Relaxed structures from a DFT study of Se on Ge's site at the 30° Shockley partial in Ge (Fd-3m)

They can include metastable forms and reference structures, such as a clean host or a free molecule. Learned potentials proposed many of the starting structures, and made any amorphous part.

The defect in the dipole's cell (Ge575Se, charge +1, net moment 1 μB), relaxed in r2SCAN:
576
Lattice="21.4749 -19.7064 0.976 20.3655 19.7064 -0.8394 0 0 16.0607" pbc="T T T"
Ge 12.515 9.422 -0.335
Ge 28.772 10.248 -0.286
Ge 17.225 6.144 -0.162
Ge 26.49 6.963 -0.186
Ge 19.526 9.416 -0.151
Ge 26.471 9.413 -0.199
Ge 14.853 10.238 -0.219
Ge 14.88 12.71 -0.198
Ge 17.279 3.686 -0.092
Ge 24.24 3.686 -0.071
Ge 24.185 6.14 -0.133
Ge 19.546 6.958 -0.133
Ge 21.846 10.234 -0.147
Ge 21.854 12.692 -0.119
Ge 17.221 13.516 -0.13
Ge 24.169 13.512 -0.146
Ge 17.282 15.977 -0.053
Ge 24.207 15.969 -0.081
Ge 21.938 2.859 -0.047
Ge 19.622 16.807 -0.03
Ge 19.745 -0.418 0.09
Ge 15.2 0.404 0.074
Ge 22.044 0.403 0.071
Ge 12.936 -0.43 0.153
Ge 12.97 -2.901 0.285
Ge 26.877 -2.872 0.286
Ge 29.326 -6.953 0.434
Ge 10.748 -6.303 0.456
Ge 31.662 -6.102 0.538
Ge 10.742 -3.897 0.456
Ge 31.671 -3.608 0.499
Ge 8.412 -7.026 0.58
Ge 6.143 -2.896 0.697
Ge 34.041 -2.838 0.877
Ge 6.207 -0.41 0.87
Ge 3.952 0.428 0.965
Ge 41.29 -0.426 1.094
Ge 39.003 0.419 1.151
Ge 4.236 2.886 1.197
Ge 34.243 -0.39 1.337
Ge 6.605 3.686 1.279
Ge 6.649 6.153 1.367
Ge 34.562 3.778 1.494
Ge 34.586 6.215 1.537
Ge 8.998 6.938 1.581
Ge 11.348 10.264 1.644
Ge 32.265 2.993 1.737
Ge 13.713 6.136 1.748
Ge 29.952 7.009 1.673
Ge 29.944 9.45 1.691
Ge 9.601 -0.654 1.79
Ge 11.436 2.809 1.753
Ge 13.756 3.67 1.833
Ge 27.658 6.161 1.814
Ge 16.041 6.959 1.827
Ge 16.03 9.423 1.803
Ge 25.313 10.228 1.819
Ge 25.314 12.677 1.842
Ge 18.457 2.862 1.942
Ge 25.406 2.867 1.942
Ge 20.768 3.681 1.948
Ge 27.696 3.711 1.886
Ge 20.711 6.137 1.885
Ge 23.023 6.956 1.875
Ge 23.001 9.41 1.858
Ge 18.359 10.236 1.852
Ge 18.378 12.697 1.88
Ge 20.704 13.516 1.898
Ge 20.757 15.974 1.969
Ge 23.079 16.805 1.951
Ge 16.287 -0.42 2.136
Ge 23.226 -0.421 2.084
Ge 30.077 -0.4 2.082
Ge 11.749 0.382 2.133
Ge 18.586 0.408 2.096
Ge 25.514 0.412 2.062
Ge 18.772 -16.816 2.186
Ge 21.094 -15.985 2.165
Ge 21.14 -13.527 2.243
Ge 21.063 -3.693 2.214
Ge 16.421 -2.876 2.226
Ge 23.374 -2.874 2.224
Ge 16.529 -12.684 2.301
Ge 23.467 -12.709 2.261
Ge 16.526 -10.235 2.329
Ge 23.48 -10.248 2.295
Ge 18.837 -9.419 2.29
Ge 25.81 -9.436 2.346
Ge 18.811 -6.965 2.279
Ge 25.795 -6.972 2.328
Ge 14.173 -6.165 2.344
Ge 21.124 -6.148 2.27
Ge 14.129 -3.711 2.291
Ge 28.077 -3.688 2.335
Ge 28.124 -6.153 2.412
Ge 9.582 -3.011 2.43
Ge 30.396 -2.829 2.422
Ge 32.232 0.637 2.372
Ge 30.493 -10.282 2.514
Ge 11.896 -9.46 2.452
Ge 11.882 -7.021 2.476
Ge 32.845 -6.956 2.579
Ge 7.255 -6.218 2.606
Ge 7.278 -3.779 2.65
Ge 35.193 -6.169 2.778
Ge 7.578 0.373 2.797
Ge 35.245 -3.702 2.862
Ge 37.612 -2.898 2.939
Ge 2.84 -0.428 2.963
Ge 0.559 0.417 3.017
Ge 37.897 -0.439 3.153
Ge 35.643 0.405 3.239
Ge 7.802 2.821 3.269
Ge 35.707 2.888 3.436
Ge 10.177 6.078 3.625
Ge 33.428 7.019 3.563
Ge 10.173 3.582 3.686
Ge 31.094 3.889 3.698
Ge 31.093 6.295 3.69
Ge 12.512 6.935 3.728
Ge 12.517 9.42 3.682
Ge 28.785 10.241 3.728
Ge 26.499 6.973 3.829
Ge 26.476 9.423 3.817
Ge 14.854 10.235 3.799
Ge 14.879 12.705 3.822
Ge 14.95 2.854 3.887
Ge 28.867 2.893 3.882
Ge 17.271 3.68 3.927
Ge 24.245 3.688 3.944
Ge 17.217 6.141 3.855
Ge 24.194 6.143 3.882
Ge 19.54 6.956 3.884
Ge 19.525 9.416 3.864
Ge 21.845 10.235 3.869
Ge 21.86 12.694 3.895
Ge 17.218 13.514 3.891
Ge 24.179 13.514 3.868
Ge 24.227 15.972 3.93
Ge 21.944 2.863 3.969
Ge 17.278 15.974 3.969
Ge 19.614 16.806 3.992
Ge 19.784 -0.415 4.1
Ge 26.635 -0.416 4.105
Ge 15.075 0.402 4.124
Ge 22.078 0.409 4.086
Ge 28.899 0.424 4.05
Ge 22.228 -16.817 4.163
Ge 17.642 -15.975 4.216
Ge 24.566 -15.987 4.19
Ge 17.593 -3.695 4.235
Ge 19.894 -2.87 4.21
Ge 12.767 -0.455 4.232
Ge 17.676 -13.519 4.287
Ge 24.622 -13.526 4.271
Ge 19.991 -12.7 4.26
Ge 26.962 -12.716 4.34
Ge 19.995 -10.242 4.294
Ge 15.368 -9.419 4.346
Ge 22.315 -9.426 4.299
Ge 15.346 -6.97 4.34
Ge 22.291 -6.969 4.287
Ge 24.613 -6.156 4.318
Ge 17.651 -6.148 4.288
Ge 24.556 -3.698 4.254
Ge 12.972 -2.903 4.307
Ge 26.87 -2.865 4.3
Ge 13.069 -10.258 4.428
Ge 26.986 -10.247 4.367
Ge 29.334 -6.952 4.445
Ge 29.326 -9.435 4.491
Ge 10.7 -6.172 4.48
Ge 31.673 -6.099 4.544
Ge 10.684 -3.709 4.488
Ge 31.688 -3.605 4.487
Ge 8.406 -7.019 4.596
Ge 6.187 -2.928 4.705
Ge 6.401 -0.461 4.819
Ge 34.081 -2.86 4.864
Ge 4.099 0.406 4.934
Ge 32.318 0.636 4.942
Ge 41.254 -0.429 5.148
Ge 34.463 -0.425 5.216
Ge 38.98 0.418 5.206
Ge 4.258 2.875 5.202
Ge 6.619 3.677 5.275
Ge 6.659 6.148 5.372
Ge 34.592 3.785 5.462
Ge 34.597 6.221 5.539
Ge 32.299 2.994 5.594
Ge 9.004 6.937 5.591
Ge 29.944 7.033 5.728
Ge 29.941 9.465 5.732
Ge 11.347 10.268 5.659
Ge 11.404 2.792 5.784
Ge 13.701 6.124 5.769
Ge 27.658 6.163 5.832
Ge 16.033 6.951 5.846
Ge 16.027 9.417 5.821
Ge 25.311 10.226 5.836
Ge 13.737 3.652 5.855
Ge 27.7 3.709 5.882
Ge 20.713 6.139 5.899
Ge 23.025 6.957 5.888
Ge 23 9.41 5.873
Ge 18.358 10.231 5.869
Ge 18.381 12.692 5.895
Ge 25.308 12.674 5.865
Ge 20.708 13.515 5.912
Ge 30.277 -0.365 5.962
Ge 18.461 2.865 5.955
Ge 25.409 2.869 5.96
Ge 20.771 3.683 5.963
Ge 20.764 15.974 5.98
Ge 23.089 16.807 5.959
Ge 16.322 -0.42 6.105
Ge 23.222 -0.419 6.123
Ge 18.61 0.411 6.084
Ge 25.511 0.415 6.104
Ge 18.768 -16.815 6.202
Ge 21.09 -15.981 6.185
Ge 21.064 -3.691 6.232
Ge 16.426 -2.876 6.234
Ge 23.374 -2.873 6.24
Ge 21.14 -13.523 6.26
Ge 16.537 -12.677 6.307
Ge 23.465 -12.701 6.279
Ge 16.53 -10.229 6.342
Ge 23.483 -10.24 6.311
Ge 18.841 -9.415 6.306
Ge 18.812 -6.962 6.299
Ge 25.806 -6.961 6.341
Ge 21.124 -6.146 6.288
Ge 14.135 -3.712 6.312
Ge 28.102 -3.665 6.339
Ge 11.575 0.356 6.256
Ge 11.896 -9.457 6.438
Ge 25.814 -9.427 6.362
Ge 11.887 -7.022 6.439
Ge 14.179 -6.165 6.352
Ge 28.138 -6.136 6.42
Ge 30.436 -2.804 6.409
Ge 30.495 -10.283 6.527
Ge 32.841 -6.953 6.594
Ge 7.249 -6.226 6.631
Ge 9.55 -3.001 6.58
Ge 7.255 -3.789 6.702
Ge 35.189 -6.17 6.798
Ge 35.241 -3.704 6.88
Ge 2.902 -0.425 6.929
Ge 7.392 0.411 6.923
Ge 37.6 -2.892 6.959
Ge 0.617 0.416 6.998
Ge 37.807 -0.425 7.193
Ge 9.529 -0.649 7.255
Ge 35.532 0.452 7.264
Ge 7.766 2.845 7.303
Ge 35.679 2.918 7.443
Ge 10.167 6.084 7.645
Ge 33.434 7.025 7.567
Ge 10.155 3.59 7.708
Ge 31.147 3.736 7.661
Ge 31.137 6.19 7.682
Ge 12.505 6.939 7.745
Ge 12.514 9.424 7.697
Ge 26.491 6.964 7.845
Ge 26.472 9.413 7.834
Ge 14.853 10.237 7.816
Ge 28.772 10.25 7.751
Ge 14.881 12.709 7.838
Ge 14.964 2.853 7.899
Ge 28.873 2.897 7.883
Ge 17.278 3.687 7.941
Ge 17.224 6.145 7.87
Ge 24.186 6.141 7.898
Ge 19.545 6.959 7.899
Ge 19.526 9.417 7.882
Ge 21.845 10.234 7.886
Ge 21.854 12.692 7.914
Ge 17.222 13.515 7.903
Ge 24.169 13.513 7.887
Ge 29.082 0.45 7.985
Ge 21.941 2.86 7.985
Ge 24.243 3.688 7.958
Ge 17.284 15.976 7.978
Ge 24.206 15.97 7.952
Ge 19.624 16.807 8.003
Ge 19.748 -0.416 8.126
Ge 26.769 -0.41 8.08
Ge 15.197 0.405 8.107
Ge 22.048 0.405 8.108
Ge 22.241 -16.818 8.17
Ge 17.632 -15.975 8.23
Ge 24.578 -15.99 8.194
Ge 19.889 -2.87 8.226
Ge 12.933 -0.43 8.185
Ge 17.671 -13.517 8.3
Ge 24.629 -13.528 8.28
Ge 19.988 -12.699 8.276
Ge 19.998 -10.24 8.309
Ge 22.318 -9.423 8.315
Ge 22.3 -6.964 8.301
Ge 17.642 -6.146 8.304
Ge 24.623 -6.149 8.331
Ge 17.586 -3.691 8.252
Ge 24.568 -3.689 8.265
Ge 12.97 -2.901 8.316
Ge 26.891 -2.863 8.306
Ge 26.969 -12.724 8.35
Ge 26.988 -10.251 8.38
Ge 13.053 -10.237 8.441
Ge 15.365 -9.422 8.361
Ge 15.336 -6.973 8.357
Ge 29.326 -9.435 8.505
Ge 29.33 -6.95 8.459
Ge 10.748 -6.302 8.488
Ge 10.741 -3.896 8.488
Ge 31.674 -3.6 8.495
Ge 8.412 -7.024 8.615
Ge 31.665 -6.096 8.56
Ge 6.143 -2.897 8.73
Ge 34.055 -2.862 8.877
Ge 6.204 -0.411 8.905
Ge 3.948 0.427 9.002
Ge 41.302 -0.428 9.135
Ge 34.332 -0.413 9.227
Ge 39.02 0.417 9.184
Ge 4.235 2.886 9.229
Ge 6.604 3.687 9.31
Ge 6.649 6.154 9.398
Ge 34.584 3.79 9.489
Ge 34.594 6.224 9.551
Ge 8.998 6.94 9.612
Ge 32.282 3.029 9.695
Ge 29.959 7.006 9.7
Ge 29.947 9.447 9.728
Ge 11.346 10.271 9.675
Ge 9.599 -0.654 9.822
Ge 11.435 2.81 9.784
Ge 13.712 6.137 9.779
Ge 27.666 6.157 9.84
Ge 16.029 9.424 9.837
Ge 13.754 3.671 9.865
Ge 27.708 3.703 9.895
Ge 20.712 6.137 9.916
Ge 16.04 6.959 9.86
Ge 23.024 6.956 9.906
Ge 23.002 9.41 9.89
Ge 18.358 10.237 9.885
Ge 25.313 10.227 9.85
Ge 18.376 12.698 9.914
Ge 25.314 12.677 9.874
Ge 20.702 13.517 9.931
Ge 18.457 2.862 9.972
Ge 25.417 2.866 9.966
Ge 20.769 3.681 9.978
Ge 20.755 15.975 10.004
Ge 23.077 16.806 9.984
Ge 23.261 -0.419 10.106
Ge 30.134 -0.398 10.081
Ge 18.585 0.408 10.127
Ge 25.565 0.412 10.069
Ge 32.318 0.645 10.073
Ge 18.775 -16.817 10.206
Ge 21.096 -15.984 10.194
Ge 21.069 -3.689 10.243
Ge 16.286 -0.42 10.167
Ge 11.748 0.382 10.164
Ge 21.142 -13.525 10.272
Ge 16.536 -12.678 10.324
Ge 23.469 -12.707 10.291
Ge 23.483 -10.245 10.325
Ge 18.841 -9.415 10.319
Ge 18.815 -6.961 10.309
Ge 21.128 -6.145 10.3
Ge 14.129 -3.711 10.322
Ge 16.421 -2.876 10.257
Ge 23.383 -2.872 10.25
Ge 16.53 -10.23 10.356
Ge 25.812 -9.432 10.375
Ge 25.8 -6.968 10.356
Ge 14.173 -6.165 10.375
Ge 28.13 -6.147 10.438
Ge 28.087 -3.68 10.356
Ge 30.414 -2.829 10.433
Ge 30.493 -10.279 10.544
Ge 11.898 -9.46 10.482
Ge 11.883 -7.021 10.508
Ge 9.582 -3.011 10.462
Ge 32.841 -6.947 10.607
Ge 7.256 -6.219 10.64
Ge 7.278 -3.78 10.683
Ge 35.189 -6.161 10.813
Ge 7.578 0.374 10.829
Ge 35.238 -3.689 10.89
Ge 37.608 -2.894 10.968
Ge 2.834 -0.428 11.004
Ge 0.551 0.417 11.061
Ge 37.877 -0.432 11.18
Ge 35.608 0.423 11.217
Ge 7.802 2.822 11.3
Ge 35.706 2.897 11.441
Ge 33.435 7.008 11.585
Ge 10.173 3.583 11.717
Ge 31.095 3.848 11.689
Ge 10.177 6.08 11.656
Ge 31.103 6.271 11.717
Ge 12.515 9.423 11.712
Ge 12.511 6.938 11.758
Ge 26.478 9.418 11.847
Ge 14.851 10.241 11.832
Ge 28.788 10.236 11.762
Ge 14.95 2.854 11.917
Ge 28.859 2.893 11.911
Ge 17.217 6.139 11.886
Ge 24.197 6.139 11.91
Ge 19.54 6.956 11.914
Ge 26.502 6.967 11.856
Ge 19.525 9.415 11.895
Ge 21.845 10.234 11.899
Ge 14.873 12.714 11.857
Ge 21.861 12.693 11.926
Ge 17.214 13.519 11.924
Ge 24.179 13.514 11.898
Ge 21.948 2.861 11.996
Ge 17.271 3.679 11.957
Ge 24.25 3.684 11.969
Ge 17.268 15.981 12.003
Ge 24.227 15.972 11.961
Ge 19.606 16.807 12.025
Ge 19.793 -0.416 12.124
Ge 26.669 -0.416 12.131
Ge 22.091 0.407 12.103
Ge 28.949 0.431 12.065
Ge 22.224 -16.817 12.194
Ge 17.648 -15.978 12.24
Ge 24.564 -15.987 12.221
Ge 19.896 -2.871 12.238
Ge 15.074 0.401 12.154
Ge 17.674 -13.52 12.313
Ge 24.621 -13.526 12.302
Ge 19.991 -12.7 12.29
Ge 19.995 -10.242 12.323
Ge 22.315 -9.426 12.329
Ge 22.293 -6.967 12.317
Ge 24.616 -6.155 12.348
Ge 17.651 -6.15 12.317
Ge 17.593 -3.696 12.264
Ge 24.56 -3.696 12.283
Ge 12.972 -2.903 12.338
Ge 26.878 -2.865 12.324
Ge 12.767 -0.456 12.262
Ge 26.961 -12.716 12.371
Ge 26.986 -10.246 12.398
Ge 15.369 -9.423 12.375
Ge 15.345 -6.973 12.37
Ge 13.069 -10.265 12.457
Ge 29.325 -9.434 12.523
Ge 29.33 -6.949 12.476
Ge 10.7 -6.174 12.512
Ge 10.684 -3.711 12.519
Ge 31.662 -3.599 12.519
Ge 8.408 -7.023 12.629
Ge 31.669 -6.098 12.579
Ge 6.186 -2.927 12.736
Ge 34.045 -2.853 12.894
Ge 6.402 -0.46 12.851
Ge 4.101 0.407 12.966
Se 32.259 0.638 12.973
Ge 34.488 -0.409 13.242
Ge 41.221 -0.426 13.188
Ge 4.258 2.876 13.232
Ge 38.931 0.42 13.252
Ge 6.619 3.678 13.305
Ge 6.658 6.148 13.402
Ge 34.625 3.763 13.497
Ge 32.298 3.071 13.65
Ge 34.586 6.211 13.572
Ge 9.003 6.937 13.621
Ge 11.345 10.269 13.69
Ge 11.405 2.792 13.814
Ge 13.701 6.124 13.798
Ge 29.953 7.005 13.76
Ge 16.027 9.417 13.849
Ge 29.945 9.447 13.762
Ge 13.738 3.652 13.884
Ge 27.695 3.705 13.917
Ge 20.714 6.137 13.927
Ge 27.657 6.158 13.862
Ge 16.033 6.951 13.875
Ge 23.026 6.954 13.916
Ge 23.001 9.408 13.902
Ge 18.358 10.231 13.898
Ge 25.312 10.224 13.865
Ge 18.38 12.693 13.924
Ge 25.309 12.673 13.894
Ge 20.707 13.515 13.941
Ge 18.462 2.862 13.984
Ge 25.405 2.866 13.989
Ge 20.772 3.681 13.99
Ge 20.763 15.974 14.009
Ge 23.088 16.807 13.988
Ge 16.324 -0.422 14.131
Ge 23.223 -0.422 14.144
Ge 30.124 -0.393 14.119
Ge 18.613 0.408 14.108
Ge 25.514 0.411 14.124
Ge 18.757 -16.816 14.236
Ge 21.083 -15.984 14.217
Ge 21.135 -13.525 14.291
Ge 16.534 -12.69 14.339
Ge 23.462 -12.703 14.31
Ge 23.481 -10.241 14.341
Ge 18.837 -9.421 14.337
Ge 18.809 -6.966 14.328
Ge 21.122 -6.15 14.318
Ge 14.135 -3.715 14.342
Ge 21.062 -3.693 14.26
Ge 16.426 -2.878 14.263
Ge 23.374 -2.876 14.268
Ge 11.577 0.356 14.286
Ge 16.524 -10.238 14.373
Ge 25.812 -9.429 14.393
Ge 25.802 -6.962 14.373
Ge 14.179 -6.169 14.382
Ge 28.089 -3.663 14.374
Ge 11.897 -9.466 14.468
Ge 11.887 -7.028 14.47
Ge 28.136 -6.139 14.455
Ge 30.438 -2.825 14.475
Ge 30.494 -10.282 14.558
Ge 32.836 -6.95 14.629
Ge 9.55 -3.001 14.61
Ge 7.248 -6.225 14.66
Ge 7.256 -3.788 14.731
Ge 35.179 -6.153 14.83
Ge 35.22 -3.677 14.923
Ge 37.585 -2.888 14.995
Ge 2.897 -0.425 14.956
Ge 0.61 0.417 15.024
Ge 7.396 0.412 14.951
Ge 37.729 -0.417 15.242
Ge 9.532 -0.648 15.284
Ge 7.767 2.845 15.333
Ge 35.424 0.469 15.386
Ge 35.671 2.926 15.512
Ge 33.431 7.009 15.608
Ge 10.156 3.59 15.738
Ge 10.168 6.084 15.675
Ge 31.136 6.162 15.722
Ge 31.133 3.689 15.764
Ge 12.506 6.938 15.774
Ge 14.965 2.853 15.928
Ge 28.839 2.891 15.933
Ge 26.693 -0.424 16.137
Ge 28.976 0.446 16.11
Ge 22.237 -16.818 16.202
Ge 24.576 -15.99 16.224
Ge 17.63 -15.978 16.27
Ge 17.665 -13.52 16.337
Ge 24.627 -13.529 16.31
Ge 19.984 -12.702 16.308
Ge 19.994 -10.244 16.34
Ge 22.314 -9.427 16.346
Ge 22.294 -6.968 16.332
Ge 17.639 -6.15 16.335
Ge 17.584 -3.694 16.281
Ge 24.556 -3.696 16.298
Ge 19.887 -2.873 16.256
Ge 26.968 -12.725 16.38
Ge 26.987 -10.253 16.411
Ge 15.361 -9.43 16.392
Ge 15.333 -6.978 16.387
Ge 24.617 -6.155 16.363
Ge 13.049 -10.247 16.473
Ge 29.324 -9.437 16.536
